Computed values

## BaEuI₂F₂ in #99
HSE06 results
calculated direct band gap: 3.39 eV
calculated E_g^SOC: 3.08 eV